Computed values

monoclinic rubidium uranium neptunium sulfide (Rb₃UNp₂S₆) (C2/m, No. 12) / r2SCAN+rVV10 / local magnetic moment on U: 2.53 Bohr magnetons / local magnetic moment on Np: 3.69 Bohr magnetons
tetragonal intermetallic FeNiRh₆ (P4/mmm, No. 123) / r²SCAN / local magnetic moment on Fe: 3.37 Bohr magnetons / local magnetic moment on Ni: 1.03 Bohr magnetons
Y5Ni2Ga (I4/mcm) / r²SCAN / local magnetic moment on Ga: 0.04 Bohr magnetons
triclinic C₂₆H₃₂N₆NiO₈ (P-1, No. 2) / r2SCAN+rVV10 / local magnetic moment on Ni: 1.63 Bohr magnetons